First-principles data

When interstitial Ag diffusion in lanthanum aluminate (rhombohedral, 2+ charge state, unpaired electrons: 1) is calculated with CCSD(T) embedded in RPA+ (remark: The program warned of lost_moment; this method missed its lab check), the migration barrier (in all three dimensions) is 1.93 eV.